Calculated properties

| Compound | Case | Functional | Magnetisation integrated within the V's atomic spheres at t = 9.58 fs [Bohr magnetons] | Magnetisation integrated within the V's atomic spheres at t = 20.09 fs [Bohr magnetons] | Magnetisation integrated within the V's atomic spheres at t = 29.65 fs [Bohr magnetons] | Magnetisation integrated within the V's atomic spheres at t = 43.39 fs [Bohr magnetons] | Magnetisation integrated within the V's atomic spheres at t = 60.09 fs [Bohr magnetons] | Magnetisation integrated within the V's atomic spheres at t = 82.55 fs [Bohr magnetons] |
|---|---|---|---|---|---|---|---|---|
| bare VN(100) | recoil ejection of V from the surface, kick along the outward normal to the V atom, which has 5 V-N bonds to the surface and lies 0.33 Å below the highest atom, 0.67 nm² cell at 0 K, one trajectory after a recoil of 8.125 eV | r2SCAN molecular dynamics | 1.82 | 2.45 | 2.68 | 2.94 | 3.18 | 3.36 |